{"formula": "the transition state of the gas-phase addition CrO2Cl2 + SiH2Cl2 → CrO(SiH2ClO)Cl3", "case": "singlet path", "xc": "ωB97X-D3(BJ)", "interatomic distance R(Si-Cl) of the cleaving bond [angstrom]": 2.30, "MBO(Si–Cl) for the breaking bond": 0.73, "r_Cr–Cl (forming bond) [angstrom]": 2.94, "Mayer bond order of the forming Cr-Cl bond": 0.34, "r_Si–O (forming bond) [angstrom]": 1.84, "Mayer bond order of the forming Si-O bond": 0.61}
{"formula": "transition state for conversion of SiH2ClOCH3 and CH3OH into SiH2(OCH3)2 and HCl by homogeneous vapor-phase protonolysis", "case": "singlet path", "xc": "ωB97X-D3(BJ)", "interatomic distance R(Si-Cl) of the cleaving bond [angstrom]": 2.53, "MBO(Si–Cl) for the breaking bond": 0.56, "interatomic distance R(H-O) of the cleaving bond [angstrom]": 1.03, "MBO(H–O) for the breaking bond": 0.75, "r_Si–O (forming bond) [angstrom]": 1.83, "Mayer bond order of the forming Si-O bond": 0.69}
{"formula": "transition structure for the gas-phase insertion reaction between SiCl4 and GeH2 to give GeH2ClSiCl3", "case": "singlet path", "xc": "ωB97X-D3(BJ)", "interatomic distance R(Si-Cl) of the cleaving bond [angstrom]": 2.13, "MBO(Si–Cl) for the breaking bond": 0.96, "r_Si–Ge (forming bond) [angstrom]": 2.70, "Mayer bond order of the forming Si-Ge bond": 0.49, "r_Ge–Cl (forming bond) [angstrom]": 2.51, "Mayer bond order of the forming Ge-Cl bond": 0.40}